First-principles data

Formula & Case & Functional & Remark & ¹⁷⁷Hf Fermi contact hyperfine interaction [MHz] & ¹⁷⁷Hf anisotropic hyperfine parameter b (A∥ = a + 2b) [MHz] \\
\hline
baddeleyite-type hafnium dioxide & Cu interstitial next to Si at the Hf position, charge +2, spin 1/2, about C1 symmetry, nucleus: Hf with 7 O at 2.08 to 2.21 Å and 1 Cu at 2.74 Å, 2.74 Å from the atom with the most spin & DD-PBE0 on HSE06 geometries & hardly checked against measurements for such a metal; the isotropic part lacks core polarization & -3.64 & -0.17 \\